Calculations on MgZn₂STeSe (C2, #5) with DFT (PBEsol) yield a mean high-frequency relative permittivity of 6.667 and a directionally averaged long-wavelength refractive index of 2.582.

With DFT (PBEsol), we obtain for Mg₂HgZn₂Se₅ (R3m, #160) (remark: doubtful) a mean high-frequency relative permittivity of 7.254, an average lattice thermal conductivity at 300 K of 2.340 W/m-K, a phonon thermal conductivity κph in the plane normal to c at 300 K of 3.230 W/m-K, a κL,c(300 K) of 0.561 W/m-K, a mean κ_lat of the monoisotopic crystal at T = 300 K of 2.414 W/m-K and a directionally averaged long-wavelength refractive index of 2.693.

With r2SCAN+D3(BJ), we obtain for MgZnS₂ (I4̄2d, #122) a mean high-frequency relative permittivity of 4.507, a directionally averaged long-wavelength refractive index of 2.123 and a refractive index difference ne − no of 0.015.

Calculations on Zr₃GeO₈ (Pmmm, #47) with PBEsol+U yield a mean high-frequency relative permittivity of 5.192 and a directionally averaged long-wavelength refractive index of 2.279.

With DFT (r2SCAN), we obtain for BaHN (I4mm, #107) a mean high-frequency relative permittivity of 4.518, a directionally averaged long-wavelength refractive index of 2.126 and a refractive index difference ne − no of -0.092.

Calculations on Hf₂ZrTiO₈ (Cmm2, #35) with AM05 yield a mean high-frequency relative permittivity of 5.522 and a directionally averaged long-wavelength refractive index of 2.350.

Calculations on Cs₅CuO₂Te (P4/mmm, #123) (at 0.5 GPa) with DFT (r2SCAN) (remark: doubtful) yield a mean high-frequency relative permittivity of 3.537 and a directionally averaged long-wavelength refractive index of 1.881.

Calculations on Rb₂PdF₂IBr (Pm, #6) with DFT (PBEsol) (remark: doubtful) yield a mean high-frequency relative permittivity of 3.389 and a directionally averaged long-wavelength refractive index of 1.841.

With r2SCAN+D3(BJ), we obtain for AsSe₃S₂F (P1, #1) a mean high-frequency relative permittivity of 6.142 and a directionally averaged long-wavelength refractive index of 2.478.

With DFT (PBEsol), we obtain for Ca₄Po₃Te (Pm3̄m, #221) (+1.2% biaxial strain in the (001) plane) (remark: doubtful) a mean high-frequency relative permittivity of 7.614 and a directionally averaged long-wavelength refractive index of 2.759.

Calculations on Al₃GaO₄ (C2, #5) with DFT (r2SCAN) yield a mean high-frequency relative permittivity of 4.109 and a directionally averaged long-wavelength refractive index of 2.027.

Calculations on Rb₂TeBr₄I₂ (C2/m, #12) with DFT-LDA yield a mean high-frequency relative permittivity of 4.460 and a directionally averaged long-wavelength refractive index of 2.112.